Computed values

Formula, Space group, System, Theory, Δn(2090 nm), Shortest phase-matched second-harmonic wavelength [nm]
Li2CdSiTe4, #82, wavelength: 2090, "crystal optics for second-harmonic generation (r2SCAN's bands, shifted to HSE06's gap)", 0.092, 732